DFT results

crystal, space group, case, theory, remark, "near-Fermi-level density of states (DOS, window half-width ≈ 0.2 eV) [states/eV per atom]"
InAgTe2, P-421m, +1.5% biaxial strain in the (100) plane, r2SCAN meta-GGA, doubtful, 0.166